First-principles data

* Ca2ZrRh3 (Cmmm): DFT (r2SCAN) wavelength of the reflectance dip 420 nm, R at the reflectance dip 37 %
* Zn₂CuNi (P4/mmm): DFT (r2SCAN) wavelength of the reflectance dip 460 nm, R at the reflectance dip 41 %
* ZnSn2 (Fm-3m): DFT (r2SCAN) wavelength of the reflectance dip 400 nm, R at the reflectance dip 48 %
* Ti2RuZn (P4/mmm): DFT (r2SCAN) wavelength of the reflectance dip 410 nm, R at the reflectance dip 50 %
* La₃PSe₂ (C2/m): r2SCAN+rVV10 wavelength of the reflectance dip 660 nm, R at the reflectance dip 7 %
* ScMg8Pt6 (R-3): DFT (r2SCAN) wavelength of the reflectance dip 570 nm, R at the reflectance dip 51 %
* Fe₄NbMg (F4̄3m): DFT (r2SCAN) wavelength of the reflectance dip 490 nm, R at the reflectance dip 52 %
* ZnAgBa₂ (Amm2): DFT (r2SCAN) wavelength of the reflectance dip 410 nm, R at the reflectance dip 37 %
* Al₃RhLa₃Ge₂ (P6̄2m): DFT (r2SCAN) wavelength of the reflectance dip 450 nm, R at the reflectance dip 49 %
* Y3In3TiSe8 (R-3m): r2SCAN+rVV10 wavelength of the reflectance dip 620 nm, R at the reflectance dip 25 %
* PtBiSe (P3m1): DFT (r2SCAN) wavelength of the reflectance dip 570 nm, R at the reflectance dip 51 %
* Rh₂SrGeAs (I4mm): DFT (r2SCAN) wavelength of the reflectance dip 420 nm, R at the reflectance dip 38 %